At the r2SCAN+rVV10 level, K11In(PO4)4 [P1] shows a magnetic moment per atom of 0.00 μB/atom.